Computed values

Compound & Theory & Hydrogen–hydrogen distance in the transition structure (bond being broken) [Å] & Length of the forming H-O bond in the transition state [Å] & Magnitude of the TS imaginary frequency with the slab atoms held fixed [cm-1] & net adsorbate charge at the transition state from Bader analysis [e] & Change in forward activation energy on including zero-point energy [eV] \\
\hline
reaction of adsorbed H2 with adsorbed O to form adsorbed OH and adsorbed H on ruthenium (10-11) & rev-vdW-DF2 & 1.01 & 1.49 & 1042 & -0.82 & -0.08 \\